DFT results

r²SCAN+U predicts that MnCu<sub>4</sub>Cl<sub>6</sub>F (F-43m, No. 216) has a Cl quadrupolar asymmetry parameter η<sub>Q</sub> of 0.03, a Cl quadrupolar coupling magnitude of 25.1 MHz, a maximum chlorine nuclear quadrupole resonance (NQR) frequency of 12.6 MHz and a F-site V<sub>zz</sub> of 0.00 ×10²¹ V/m².
r2SCAN meta-GGA predicts that Ti<sub>2</sub>AuS<sub>4</sub> (Fd-3m, No. 227) has a S quadrupolar asymmetry parameter η<sub>Q</sub> of 0.00, a S quadrupolar coupling magnitude of 7.45 MHz and a maximum sulfur nuclear quadrupole resonance (NQR) frequency of 3.73 MHz.